First-principles data

compound & symmetry & method & result \\
\hline
Y2BC2 & I4/mmm, tetragonal & r²SCAN & CIELAB lightness L* 67; color coordinate a* -1; CIELAB b* 13; CIELAB chroma C* 13 \\
KRuO4 & I41/a & r²SCAN & calculated energy gap 0.2 eV \\
Ba3HfIr2O9 & P63/mmc & r²SCAN & plasma frequency 0.26 eV; rms band velocity at the Fermi level 1.03 ×10⁵ m/s; ρ0λ product 838 ×10⁻¹⁶ Ω m²; smallest intraband plasma frequency 0.24 eV; ωp,max 0.28 eV; figure of merit ρλ along the optimal transport axis 791 ×10⁻¹⁶ Ω m² \\
Sc2Mg2Au3 & R-3m, rhombohedral & r²SCAN & volume per atom 20 Å3/atom \\
Cs2SnI2Br4 & I4/mmm & r2SCAN+rVV10 & valence-band hole effective mass within the ab plane 1.8 m₀; hole eff. mass (c direction) 0.75 m₀ \\
CaAu6In & Pm-3 & r²SCAN & heat of formation -0.3 eV atom⁻¹ \\
HgMn4PaS8 & R3m, rhombohedral & r²SCAN & magnitude of ms(Mn) with SOC 4.12 Bohr magnetons; spin contribution to the total magnetic moment with SOC 8.99 μB per formula unit \\
cesium calcium tribromide & I4/mcm, tetragonal & HSE & calculated energy gap 5.8 eV \\
BaLaAgSe3 & Cmcm, orthorhombic & HSE & calculated energy gap 2.3 eV \\
La12Ni6Sb & Im-3 & r²SCAN & heat of formation -0.3 eV atom⁻¹ \\
Fe4O5 & Cmcm, orthorhombic & r2SCAN+U & Pugh ratio (K/G) 2.88; longitudinal wave velocity 7.03 km s⁻¹; transverse wave speed cT 3.43 km s⁻¹; Debye velocity 3.85 km s⁻¹; Debye characteristic temperature 531 K; minimum lattice contribution to the thermal conductivity 1.7 W/mK \\
Mn2Pt3Cu3 & Pmmm, orthorhombic & r²SCAN & bulk elastic modulus 180 GPa \\
UMo13P9 & P-6m2, hexagonal & r²SCAN & heat of formation -0.6 eV atom⁻¹ \\
Lu2ZnS4 & Pnma & r2SCAN with spin–orbit coupling & spin-orbit splitting energy Δ0 of the valence band 0.11 eV; spin splitting ΔEVB 0.00 meV; valence-band spin-splitting strength αv 0.00 eV Å; spin splitting of the conduction band 0.00 meV; SOC-induced spin-splitting parameter α (conduction band) 0.00 eV Å \\
Rb2Er2TeS6 & C2/m, monoclinic & r2SCAN+rVV10 & shortest Te–S bond length 2.67 Å; shortest Er–S bond length 2.71 Å; shortest Rb–S bond length 3.31 Å \\
CaYInCl6 & P-31c, trigonal & r2SCAN+rVV10 & mean Bader basin volume V_Bader of Ca 13.1 Å³; mean Bader basin volume V_Bader of Y 14.0 Å³; mean Bader basin volume V_Bader of In 31.5 Å³; mean Bader basin volume V_Bader of Cl 35.4 Å³ \\